Calculated properties

Within rev-vdW-DF2, an ordered monolayer of the carboxylic acid C8H8O2 (R-COOH → RCOO* + ½ H2, R = benzyl) on clean Cu(111) single-crystal surface (Γ = 5.21 molecules nm⁻², 2/cell) (remark: this kind of calculation missed its lab check) is found to have a monolayer thickness d between the uppermost atoms of the uncoated substrate and of the molecules, neglecting H of 7.5 Å.
An ordered monolayer of the carboxylic acid C11H5F17O2 (R-COOH → RCOO* + H*, R = 1H,1H,2H,2H-perfluorodecyl, H* on a surface anion) on bare hex-La2O3(0001) (Γ = 3.74 molecules nm⁻², 2/cell) was studied in rev-vdW-DF2 (remark: this kind of calculation missed its lab check; includes a rearrangement of the surface), where its monolayer thickness d between the uppermost atoms of the uncoated substrate and of the molecules, neglecting H equals 15.6 Å.
An ordered monolayer of the thiol C6H5F9S (R-SH → RS* + H*, R = 1H,1H,2H,2H-perfluorohexyl, H* on a surface anion) on pristine (-111) facet of monoclinic-phase ZrO2 (Γ = 2.25 molecules nm⁻², 1/cell) was studied in rev-vdW-DF2 (remark: this kind of calculation missed its lab check), where its monolayer thickness d between the uppermost atoms of the uncoated substrate and of the molecules, neglecting H equals 6.4 Å.
Within rev-vdW-DF2, an ordered monolayer of the thiol C6HF5S (R-SH → RS* + ½ H2, R = pentafluorophenyl) on clean RuAl(110) surface (Γ = 3.19 molecules nm⁻², 2/cell) (remark: this kind of calculation missed its lab check; r2SCAN+rVV10's magnetism here may be an artefact) is found to have a monolayer thickness d between the uppermost atoms of the uncoated substrate and of the molecules, neglecting H of 6.3 Å.
Within rev-vdW-DF2, an ordered monolayer of the thiol C6H5F9S (R-SH → RS* + H*, R = 1H,1H,2H,2H-perfluorohexyl, H* on a surface anion) on bare (101) surface of anatase TiO2 (Γ = 3.45 molecules nm⁻², 2/cell) (remark: this kind of calculation missed its lab check; protons moved, so the layer isn't quite the equation's product) is found to have a monolayer thickness d between the uppermost atoms of the uncoated substrate and of the molecules, neglecting H of 8.7 Å.
Within rev-vdW-DF2, an ordered monolayer of the amine C12H27N (R-NH2 → RNH2*, R = dodecyl) on clean Ni(111) single-crystal surface (Γ = 3.85 molecules nm⁻², 1/cell) (remark: this kind of calculation missed its lab check) is found to have a monolayer thickness d between the uppermost atoms of the uncoated substrate and of the molecules, neglecting H of 11.6 Å.
Within rev-vdW-DF2, an ordered monolayer of the phosphonic acid C8H19O3P (R-PO(OH)2 → RPO3* + H2, R = octyl) on clean Ta(110) single-crystal surface (Γ = 3.72 molecules nm⁻², 2/cell) (remark: this kind of calculation missed its lab check) is found to have a monolayer thickness d between the uppermost atoms of the uncoated substrate and of the molecules, neglecting H of 9.5 Å.
An ordered monolayer of the phosphonic acid C10H6F17O3P (R-PO(OH)2 → RPO3* + H2, R = 1H,1H,2H,2H-perfluorodecyl) on bare Al(111) (2.9 molecules per nm², 1 per cell) was studied in rev-vdW-DF2 (remark: this kind of calculation missed its lab check), where its monolayer thickness d between the uppermost atoms of the uncoated substrate and of the molecules, neglecting H equals 13.1 Å.
An ordered monolayer of the aminosilane C8H21NSi (O-H* + R-SiMe2(NMe2) → O-SiMe2R* + HNMe2, R = butyl) on hydroxylated alpha-Al2O3(1-102), 4.1 terminal OH nm⁻² and 4.1 bridging OH nm⁻² (Γ = 2.74 molecules nm⁻², 2/cell) was studied in rev-vdW-DF2 (remark: this kind of calculation missed its lab check), where its monolayer thickness d between the uppermost atoms of the uncoated substrate and of the molecules, neglecting H equals 5.9 Å.
An ordered monolayer of the carboxylic acid C5H10O2 (R-COOH → RCOO* + ½ H2, R = butyl) on bare Ru(10-10) (3.49 molecules per nm², 2 per cell) was studied in rev-vdW-DF2 (remark: this kind of calculation missed its lab check), where its monolayer thickness d between the uppermost atoms of the uncoated substrate and of the molecules, neglecting H equals 5.4 Å.